r²SCAN on r²SCAN+rVV10 geometries predicts that a C atom (bonded to 2 H, N and C; one of 2 alike) of intact adsorbed SiH3(NEt2) on a-HfO<sub>2</sub> (6.7 OH/nm²) (coverage 0.84 per nm²) (remark: one small patch, and a learned potential made the glass) has a Bader effective charge of carbon in the ground state of 0.29 e, an atoms-in-molecules (AIM) charge on C with the core vacancy present and its charge counted of -0.77 e, a ΔN<sub>Bader</sub> of the adsorbate (core-hole state minus ground state, overestimates charge transfer) of 0.11 and a spread of the C 1s initial-state shifts across like atoms (highest minus lowest) of 0.08 eV.